Simulation summary

compound	symmetry	method	calculated energy band gap [eV]
SrScO	P2/m	r²SCAN	0.00
Co₃In₃P₄	Cmc2₁	r2SCAN+rVV10	0.00
Cu₃(PO₄)₂ (copper(II) phosphate)	P2₁/c	HSE	3.70
YPt₄In₂	I4/mmm	r²SCAN	0.00